formula & system & functional & remark & hafnium-177 hyperfine interaction tensor eigenvalue closest to zero [MHz] & principal component of A(¹⁷⁷Hf) with the second-largest magnitude [MHz] & ¹⁷⁷Hf A-tensor eigenvalue of largest magnitude [MHz] \\
\hline
m-hafnium dioxide & Sr substitutional on Hf adjacent to a Zr substitutional on Hf (Sr_Hf–Zr_Hf), charge -1, spin 1/2, about C1 symmetry, nucleus: Hf with 7 O at 1.97 to 2.28 Å, 2.1 Å from the atom with the most spin & HSE06 & the isotropic part lacks core polarization & -20.7 & -22.5 & -24.9 \\